{"compound": "CsPd2Rh2O8", "space_group": "P42/m", "method": "r2SCAN", "shear modulus [GPa]": 36, "Young's modulus [GPa]": 100}
{"compound": "HgZr4N3", "space_group": "R3m", "method": "r2SCAN", "shear modulus [GPa]": 102, "Young's modulus [GPa]": 258}
{"compound": "PbVO4", "space_group": "I41/a", "method": "r2SCAN+U", "shear modulus [GPa]": 41, "Young's modulus [GPa]": 110}
{"compound": "TaNb2N3", "space_group": "P-62m", "method": "r2SCAN", "shear modulus [GPa]": 183, "Young's modulus [GPa]": 457}
{"compound": "Mo4CrGe3", "space_group": "I4/mcm", "method": "r2SCAN", "shear modulus [GPa]": 104, "Young's modulus [GPa]": 267}
{"compound": "Sc2Zr2C3Cl2", "space_group": "P-3m1", "method": "r2SCAN+rVV10", "shear modulus [GPa]": 46, "Young's modulus [GPa]": 116}
{"compound": "PrNi2Sb2", "space_group": "P4/nmm", "method": "r2SCAN", "shear modulus [GPa]": 33, "Young's modulus [GPa]": 91}
{"compound": "Be2InSi2N5", "space_group": "C2", "method": "r2SCAN", "shear modulus [GPa]": 136, "Young's modulus [GPa]": 335}
{"compound": "La4Ni3Pt", "space_group": "Pmm2", "method": "r2SCAN", "shear modulus [GPa]": 15, "Young's modulus [GPa]": 41}
{"compound": "BaSc4Fe2Sb2", "space_group": "P4/mmm", "method": "r2SCAN", "shear modulus [GPa]": 28, "Young's modulus [GPa]": 71}
{"compound": "Y10O9(O2)6", "space_group": "P1", "method": "r2SCAN+rVV10", "shear modulus [GPa]": 64, "Young's modulus [GPa]": 168}
{"compound": "Ni9Si2As", "space_group": "P-3m1", "method": "r2SCAN", "shear modulus [GPa]": 109, "Young's modulus [GPa]": 282}
{"compound": "AgCrSe2", "space_group": "R3m", "method": "r2SCAN+rVV10", "shear modulus [GPa]": 25, "Young's modulus [GPa]": 68}
{"compound": "LaMgSn", "space_group": "Pnma", "method": "r2SCAN", "shear modulus [GPa]": 34, "Young's modulus [GPa]": 84}
{"compound": "Be3Zn5As4I4", "space_group": "P1", "method": "r2SCAN+rVV10", "shear modulus [GPa]": 20, "Young's modulus [GPa]": 51}
{"compound": "Ag2SiTe3", "space_group": "Cc", "method": "r2SCAN", "shear modulus [GPa]": 14, "Young's modulus [GPa]": 38}
{"compound": "ScZrCdB3", "space_group": "P-3m1", "method": "r2SCAN", "shear modulus [GPa]": 83, "Young's modulus [GPa]": 206}
{"compound": "Mg3CrGa12As16", "space_group": "I-43m", "method": "r2SCAN+rVV10", "shear modulus [GPa]": 26, "Young's modulus [GPa]": 69}
{"compound": "Li5Zn2N3", "space_group": "R-3m", "method": "r2SCAN", "shear modulus [GPa]": 59, "Young's modulus [GPa]": 144}
{"compound": "RhPdAuIn2", "space_group": "Cmmm", "method": "r2SCAN", "shear modulus [GPa]": 32, "Young's modulus [GPa]": 91}
{"compound": "TaW4C5", "space_group": "P63/mmc", "method": "r2SCAN", "shear modulus [GPa]": 271, "Young's modulus [GPa]": 658}
{"compound": "Ta5Te4", "space_group": "I4/m", "method": "PBEsol", "shear modulus [GPa]": 41, "Young's modulus [GPa]": 109}
{"compound": "Lu2O2S", "space_group": "P63/mmc", "method": "r2SCAN", "shear modulus [GPa]": 72, "Young's modulus [GPa]": 184}
{"compound": "W24Mo3TcGeAs", "space_group": "P4mm", "method": "r2SCAN", "shear modulus [GPa]": 151, "Young's modulus [GPa]": 382}
{"compound": "RbLi4AsI2", "space_group": "P4/mmm", "method": "r2SCAN+rVV10", "shear modulus [GPa]": 15, "Young's modulus [GPa]": 37}
{"compound": "Zn19Zr19NbN40", "space_group": "Cm", "method": "r2SCAN", "shear modulus [GPa]": 83, "Young's modulus [GPa]": 216}
{"compound": "LiTaWO6", "space_group": "R3", "method": "r2SCAN", "shear modulus [GPa]": 63, "Young's modulus [GPa]": 157}
{"compound": "Sr2SnSe3", "space_group": "C2/c", "method": "r2SCAN", "shear modulus [GPa]": 28, "Young's modulus [GPa]": 69}
{"compound": "AgMgGaTe3", "space_group": "Cm", "method": "r2SCAN+rVV10", "shear modulus [GPa]": 14, "Young's modulus [GPa]": 38}
{"compound": "Mg2CoNiIr2", "space_group": "Cmcm", "method": "r2SCAN", "shear modulus [GPa]": 64, "Young's modulus [GPa]": 170}
{"compound": "Rb3Al2AsSe3", "space_group": "Pnma", "method": "r2SCAN+rVV10", "shear modulus [GPa]": 12, "Young's modulus [GPa]": 30}
{"compound": "MgCdZn2S4", "space_group": "Pmm2", "method": "r2SCAN", "shear modulus [GPa]": 25, "Young's modulus [GPa]": 68}